Computed values

HSEsol gives Au4BP in #123 a theoretical energy band gap of 0.00 eV.
As measured, Mg0.5Zn0.5O (alloy) has a band gap of 4.5 eV (film). LAK gives ordered Mg0.5Zn0.5O in #166 a theoretical energy band gap of 3.22 eV.
LDA predicts that Li2Ni4As3P in #38 has a theoretical energy band gap of 0.00 eV.
mTASK predicts that K2Be2PAs in P-6m2 has a theoretical energy band gap of 2.44 eV.
HSE06 gives ScZr2Al in I-4m2 a theoretical energy band gap of 0.00 eV.
HSE06 gives cotunnite-type MgH2 a theoretical energy band gap of 2.79 eV.
r2SCAN gives Ra2CdSeO6 in #225 (lattice fixed to that of Ra2ZnSeO6) a theoretical energy band gap of 0.67 eV.
HSE06 gives Ge2N2O in #36 ((001)-plane biaxial strain: +0.8%) a theoretical energy band gap of 4.40 eV.